First-principles data

When CoRhRuTa in Pmmm (-1.5% uniaxial deformation along [010]) is calculated with GGA-PBEsol, the longest Ta–neighbour distance in the first coordination sphere is 2.683 angstrom and the strain averaged over the two transverse directions is 0.533 %.